Computed values

compound; space group; case; method; result
forsterite (magnesium orthosilicate); Pnma, #62; Si antisite on the Mg site; the study of a defect (r2SCAN, against HSE06's band edges); ΔEf of the defect at midgap under optimal growth conditions for its formation 1.46 eV
In4AsP3; P-43m; interstitial Be; the study of a defect (r2SCAN+rVV10, against HSE06's band edges); "ΔEf of the defect at midgap under optimal growth conditions for its formation 1.57 eV; interstitial E_f at EF = Eg/2 (elemental chemical potential) 1.49 eV"
Cd3BeSe4; P-43m, #215; substitutional Sn impurity at the Se site; the study of a defect (r2SCAN+rVV10, against HSE06's band edges); ΔEf of the defect at midgap under optimal growth conditions for its formation 2.17 eV
HgCd2Se3; Cc; Li on Cd's site; the study of a defect (r2SCAN+rVV10, against HSE06's band edges); "ΔEf of the defect at midgap under optimal growth conditions for its formation 0.43 eV; formation energy of the defect on its preferred site (Fermi level at midgap, most favourable chemical potentials) 0.43 eV"